Crystal, System, Theory, Remark, Quadrupole coupling C_Q of ⁷¹Ga [MHz], Field-gradient asymmetry η
InGaZnO4 in the amorphous state, "Ga atom (bonded to 4 O; 3.55 Å from the defect) at an O vacancy holding one H (charge +1; as H on metal; the missing O was bonded to 2 In, 1 Ga and 1 Zn; nearest metals In at 2.0 Å, Zn at 2.1 Å, Ga at 2.2 Å, In at 2.8 Å and Zn at 3.2 Å)", r²SCAN, "such values missed their lab check; a learned potential made the glass; the sign means little, as η is near 1", 24.7, 0.90